First-principles data

Rb2LiYbF6 (Fm-3m, no. 225)
functional: r2SCAN meta-GGA
magnetisation: 0.077 T

TiOSCl6 (P-1, no. 2)
functional: r2SCAN+U+rVV10
mean Bader charge (Ti): 2.14 e
mean Bader charge (O): -1.30 e
mean Bader charge (S): 1.72 e
mean Bader charge (Cl): -0.43 e

Li8CoN3 (C2/m, no. 12)
functional: r2SCAN meta-GGA
electrons per atom (filled shells, Co 3d): 7.6
band centre from the valence band top (filled shells, Co 3d): -1.86 eV
electrons per atom (filled shells, N 2p): 4.8
band centre from the valence band top (filled shells, N 2p): -2.50 eV

Sr2Zn5In (Cmcm, no. 63)
functional: r2SCAN meta-GGA
elastic constant (C11): 83.4 GPa
elastic constant (C12): 24.4 GPa
elastic constant (C13): 37.8 GPa
elastic constant (C22): 77.3 GPa
elastic constant (C23): 27.1 GPa
elastic constant (C33): 89.6 GPa

potassium manganese fluoride (Pnma, no. 62)
functional: r2SCAN+U
energy above hull: 0.0 meV/atom
density: 3.42 g/cm³
observed: KMnF3 (perovskite, Pm-3m): density 3.409 g/cm³ (single crystal, 298 K, X-ray density)

Pa2IBr8 (C2/m, no. 12)
functional: r2SCAN+rVV10 shifted to the HSE06 gap
refractive index at 589 nm (at 31° from c): 1.81
refractive index at 589 nm (at 22° from a): 2.05
refractive index at 589 nm (along b): 2.16

LiSc3Ru2 (P4/mmm, no. 123)
functional: r2SCAN meta-GGA
calculated band gap: 0.00 eV

YCr6Si6 (Amm2, no. 38)
functional: r2SCAN meta-GGA
states at the Fermi level: 0.42 per eV per atom